Simulation summary

gas-phase protolysis Ru(EtCp)(dmpd) + HI → Ru(EtCp)I + Hdmpd, Hdmpd: 2,4-dimethyl-1,3-pentadiene, dmpd: 2,4-dimethylpentadienyl | PW6B95-D3(BJ)//ωB97X-D3(BJ) (remark: the same calculation in ωB97M-V missed its lab check on transition metals' reaction enthalpies) | reaction enthalpy at 298 K: 78.7 kJ/mol